| compound | symmetry | system | theory | remark | A_iso(⁵⁷Fe) [MHz] | axial component T of the ⁵⁷Fe hyperfine tensor (A∥ = a_iso + 2T) [MHz] |
|---|---|---|---|---|---|---|
| A-La2O3 | - | point defect Fe_La, charge +3, spin 2, about C1 symmetry, nucleus: Fe with 4 O at 1.70 to 1.73 Å, part of the defect and with the most spin | DD-PBE0 on HSE06 geometries | transition-metal guests' couplings missed their lab check; this charge is never the stable one; a lower, rearranged state exists; the orbital term is left out, and may be large | -9.88 | -1.35 |
| hafnon (HfO4Si) | - | point defect Fe_Hf, charge +1, spin 7/2, about C1 symmetry, nucleus: Fe with 6 O at 1.98 to 2.18 Å, part of the defect and with the most spin | HSE06 | transition-metal guests' couplings missed their lab check; the orbital term is left out, and may be large | -16.3 | 0.09 |
| wurtzite GaN | No. 186 | O_N–Fe_Ga center, charge +1, spin 5/2, about Cs symmetry, nucleus: Fe with 3 N at 1.94 Å and 1 O at 2.03 Å, part of the defect and with the most spin | DD-PBE0 on HSE06 geometries | transition-metal guests' couplings missed their lab check; the orbital term is left out, and may be large | -13.0 | -0.07 |
| zinc-blende AsGa | No. 216 | point defect Fe_i, charge +1, spin 3/2, about C3v symmetry, nucleus: Fe with 4 Ga at 2.56 to 2.62 Å and 6 As at 2.78 to 2.89 Å, part of the defect and with the most spin | r2SCAN on HSE06 geometries | transition-metal guests' couplings missed their lab check; the orbital term is left out, and may be large | -11.2 | 2.20 |